First-principles data

- Zr5Ni2Rh (No. 140): r2SCAN meta-GGA states at the Fermi level per eV per atom of its element (Zr 4d) 1.30, states at the Fermi level per eV per atom of its element (Ni 3d) 0.73, states at the Fermi level per eV per atom of its element (Rh 4d) 0.42
- Hf2Fe3Ir (P63/mmc): r2SCAN meta-GGA resistivity times mean free path along worst axis 19.3 ×10⁻¹⁶ Ω m²
- Mg2Sn (magnesium stannide) (No. 62): HSE06 hybrid DFT calculated band gap 0.00 eV [measured: Mg2Sn (antifluorite, Fm-3m): band gap = 0.33 eV (0 K)]
- cubic yttrium oxyfluoride (No. 216): r2SCAN meta-GGA mean Bader charge (Y) 2.31 e, mean Bader charge (O) -1.45 e, mean Bader charge (F) -0.86 e
- CaInIrO6 (No. 163): r2SCAN meta-GGA plasma frequency 1.39 eV, rms Fermi velocity 1.64 ×10⁵ m/s, resistivity times mean free path 45.1 ×10⁻¹⁶ Ω m², lowest plasma frequency 1.12 eV, highest plasma frequency 1.50 eV, resistivity times mean free path along best axis 40.8 ×10⁻¹⁶ Ω m²
- La3Co7Pd2 (No. 166): r2SCAN meta-GGA net magnetic moment 0.15 μB per atom
- NaAsO3NH3 (P63): r2SCAN shifted to the HSE06 gap refractive index at long wavelengths 1.63, electronic permittivity 2.65, refractive index at 589 nm 1.64, birefringence at long wavelengths 0.072, birefringence at 589 nm 0.075, Abbe number 55
- Rb2HfF6 (P-3m1): r2SCAN meta-GGA electron mass (in the ab plane) 0.92 m_e, electron mass (along c) 0.88 m_e